First-principles data

GGA-PBEsol gives wurtzite ZnS (P63mc) (started as wurtzite) a relative energy E_rel vs. the P63mc (form 1) polymorph of 1.87 meV/atom.